## Wulff shape of non-polar orthorhombic (Pbcn) HfO2, with water at a chemical potential of -1.0 eV from a free molecule's energy at 0 K, built from the faces (001), (010), (011), (100), (101), (110), (111)
r2SCAN+rVV10 results
remark: not checked against measurements
area share of the (110) faces: 41 %
area share of the (111) faces: 33 %
area share of the (100) faces: 4 %
area share of the (001) faces: 17 %
area share of the (010) faces: 0.0 %
area share of the (011) faces: 0.0 %